Calculated properties

Formula; Symmetry; Method; Result
La2Ir2Pt4Zn; C2/m; r2SCAN; "mean distance from Pt to its 9 nearest neighbours 2.830 Å; mean distance from Ir to its 9 nearest neighbours 2.804 Å"
LaPt3Au; Imm2; PBEsol; mean distance from Pt to its 9 nearest neighbours 2.867 Å
LaPtAu3; Imm2; PBEsol; mean distance from Pt to its 9 nearest neighbours 2.920 Å